DFT results

DD-PBE0 on HSE06 geometries gives a chlorine-on-oxygen substitution adjacent to a carbon-on-oxygen substitution in monoclinic zirconia (charge -2, spin 1/2, on the O site with 4 Zr at a mean 2.21 Å and the O site with 3 Zr at a mean 2.09 Å, about C1 symmetry, nucleus: Zr with 7 O at 2.02 to 2.31 Å, 3.27 Å from the atom with the most spin) (remark: not checked against measurements) an e²qQ/h (⁹¹Zr) of -19.9 MHz.
r²SCAN on HSE06 geometries predicts that a hydrogen interstitial adjacent to a strontium-on-hafnium substitution in ordered Hf0.5Zr0.5O2 in Pc (polar orthorhombic phase, Hf and Zr in alternate (001) planes, charge 0, spin 1/2, about C1 symmetry, nucleus: Zr with 7 O at 2.02 to 2.31 Å, 2.1 Å from the atom with the most spin) (remark: this charge is never the stable one) has an e²qQ/h (⁹¹Zr) of -19.9 MHz and a N↑ − N↓ in the atom's Voronoi cell of -0.012 electrons.